{"formula": "O diffusion along the coincidence interface of Mo(110) with two sheets of graphene", "case": "matched at 16:22 surface cells, rotated by 6.2°, graphene strained by -0.1% and -2.6%", "xc": "r²SCAN+rVV10", "remark": "the same calculation in r2SCAN missed its lab check; an idealized interface; the path in the bulk is nearly flat, and its top is unsure", "change in diffusion activation energy from bulk to boundary (direction of lowest activation energy) [eV]": 1.78, "activation energy of the triple product sδD_gb minus that of bulk diffusion (easiest direction) [eV]": -1.35}
{"formula": "interfacial diffusion of Sn at the Cu(111)/β-Si3N4(0001) coincidence interface", "case": "matched at 9:1 surface cells, rotated by 0°, Si3N4 strained by -0.3% and -0.3%", "xc": "RPBE", "remark": "the same calculation in r2SCAN missed its lab check; an idealized interface; may depend on the cell's width", "change in diffusion activation energy from bulk to boundary (direction of lowest activation energy) [eV]": 0.04, "activation energy of the triple product sδD_gb minus that of bulk diffusion (easiest direction) [eV]": -0.38}
{"formula": "Zn diffusion along the Σ17 (410)[001] symmetric tilt grain boundary in fcc Cu", "xc": "RPBE", "remark": "the same calculation in r2SCAN missed its lab check; may depend on the cell's width", "change in diffusion activation energy from bulk to boundary (direction of lowest activation energy) [eV]": -1.04, "activation energy of the triple product sδD_gb minus that of bulk diffusion (easiest direction) [eV]": -1.22}
{"formula": "Zn diffusion along the coincidence-site-lattice interface between Cu(111) and Ti(0001)", "case": "matched at 4:3 surface cells, rotated by 30°, Ti strained by -0.6% and -0.6%", "xc": "PBEsol", "remark": "the same calculation in r2SCAN missed its lab check; an idealized interface; may depend on the cell's width", "change in diffusion activation energy from bulk to boundary (direction of lowest activation energy) [eV]": -0.50, "activation energy of the triple product sδD_gb minus that of bulk diffusion (easiest direction) [eV]": -0.53}